According to PBEsol, the (10-11) twin boundary in WC-type TaN with interstitial Cu (0.90 nm² per solute atom) (remark: not checked against measurements) has an E_seg at the most stable site, relative to a bulk TaN interstitial site (negative = bound) of -2.76 eV.